Formula  Symmetry  Case  Functional  avg. screening shift (As 3d5/2) [eV]
Sr₃As₄  Fdd2, orthorhombic  element: As  DFT-r2SCAN  0.24